Computed values

| Compound | Space group | System | Functional | Result |
|---|---|---|---|---|
| Ca6Mg23 | Fm-3m | (100) surface | PBEsol | surface energy σ 0.71 J/m^2 |
| hafnium tantalum carbide (HfTa2C3) | Immm | neutral vacancy on the Hf sublattice | r2SCAN with the RPA's correction | formation energy of a neutral vacancy of the least electronegative element, including the random phase approximation correction 5.79 eV |
| Sc-Pd-Cu compound Sc3PdCu | P4/nmm | H interstitial defect | r2SCAN | net spin moment change of the simulation cell after inserting one hydrogen atom 1.55 Bohr magnetons |
| titanium zinc nitride (Ti2Zn2N) | P-3m1 | - | r2SCAN | theoretical energy gap 0.00 eV |
| KBa3Si5B7O24 | P3 | - | r2SCAN | mass per unit volume 3.72 g/cm³; energy above the lowest-energy combination of other phases 41 meV atom⁻¹; atomization energy per atom 6.42 eV atom⁻¹ |
| La6ZnSnN2 | Fm-3m | - | r2SCAN | net magnetization 0.00 μB per atom |
| Ga15RhSn8O40 | P1 | - | r2SCANh | formation energy from the elements -1.89 eV atom⁻¹ |
| indium tantalum oxide (InTaO3) | Pm-3m | - | r2SCAN | formation energy from the elements -2.29 eV atom⁻¹ |
| Si4ON4H2 | Cmc21 | - | r2SCAN+D4 | formation energy from the elements -1.27 eV atom⁻¹ |
| tantalum iridium silicide (TaIr4Si) | P21/m | (001) face | r2SCAN | electron work function 4.85 eV |
| La5Y3O12 | I212121 | - | HSE06 | net magnetization 0.00 μB per atom |
| gallium chromium molybdenum oxide (GaCrMo2O8) | Immm | - | HSE06 | volume 10.3 Å³/atom |